Computed values

When a 2D sheet of HBiSe2O6 (Cc, No. 9) (2 layers) is calculated with r2SCAN+D3(BJ), the cleavage energy is 0.35 J/m2.

We ran PBEsol+SOC on ordered Hf0.5Zr0.5Cr2 (F-43m, No. 216) and found that its density of states within about 0.4 eV of the Fermi level is 0.823 states/eV per atom.

We ran LDA on a neutral B-on-Se antisite defect in a sheet of BSe (36-atom cell) (remark: doubtful) and found that its work function is 5.79 eV.

When the (100) face of K2PdTe2 (Immm, No. 71) (12.0 Å film) is calculated with vdW-DF-cx (remark: doubtful: it includes the strain energy of another functional's geometry), the surface energy is 0.67 J/m2.

When the (110) face of Pd8Au2Te (C2/m, No. 12) (11.6 Å film) is calculated with PET-MAD-S 1.6 (machine-learned potential), the surface energy is 1.47 J/m2.

When a substitutional Hf impurity at the Pu site in NaCl-type PuSe (1 in 16) is calculated with vdW-DF2, the density of states within about 0.4 eV of the Fermi level is 2.571 states/eV per atom, the spin polarisation near the Fermi level is 87.74 %, the net spin moment of the cell is 84.95 μB and the largest spin moment on one atom is 5.447 μB.

We ran HSE12s on the (010) surface of CsSnF2Br (Cm) (10.7 Å film) and found that its calculated smallest direct gap is 4.040 eV.

When Sc2TiGa9 (P4/mmm) is calculated with r2SCAN, the density of states within about 0.4 eV of the Fermi level is 0.377 states/eV per atom.